Simulation summary

tetragonal Ti<sub>5</sub>MoZn<sub>2</sub> (No. 139) / DFT-r2SCAN / on-site magnetic moment m_Mo -0.28 μB
rhombohedral PtCuAu<sub>2</sub> (No. 160) / DFT-r2SCAN / ⟨q<sub>Bader</sub>⟩(Pt) -0.23 e / ⟨q<sub>Bader</sub>⟩(Cu) 0.36 e / ⟨q<sub>Bader</sub>⟩(Au) -0.07 e
tetragonal Zr<sub>2</sub>MoAl (No. 123) / DFT-r2SCAN / bulk modulus K 128 GPa
monoclinic BaSr<sub>4</sub>Ca<sub>2</sub> (No. 12) / DFT-r2SCAN / ⟨q<sub>Bader</sub>⟩(Ba) 0.32 e / ⟨q<sub>Bader</sub>⟩(Sr) 0.31 e / ⟨q<sub>Bader</sub>⟩(Ca) -0.78 e
monoclinic K<sub>2</sub>Na<sub>2</sub>Gd<sub>4</sub>Nb<sub>2</sub>O<sub>13</sub> (No. 15) / DFT-r2SCAN / energy above the convex hull 0.0 meV per atom / cohesive energy of the solid 6.12 eV per atom / density 5.64 g/cm^3
triclinic BiAuS<sub>2</sub> (No. 1) / r2SCAN+rVV10 / energy above the convex hull 118 meV per atom / cohesive energy of the solid 3.32 eV per atom / density 7.25 g/cm^3 / E<sub>form</sub> (SOC) -0.104 eV per atom
rhombohedral ordered Ba<sub>1.5</sub>Sr<sub>0.5</sub>MgTeO<sub>6</sub> (No. 160) / DFT-r2SCAN / energy above the convex hull 5 meV per atom / cohesive energy of the solid 5.02 eV per atom / density 6.25 g/cm^3 / E<sub>form</sub> (SOC) -2.515 eV per atom
tetragonal CaBi<sub>2</sub>Cu<sub>2</sub>O<sub>4</sub>Se<sub>2</sub> (No. 139) / r2SCAN+rVV10 / reflectivity (450 nm) 17 % / reflectivity (550 nm) 16 % / reflectivity (633 nm) 11 % / reflectivity (650 nm) 10 %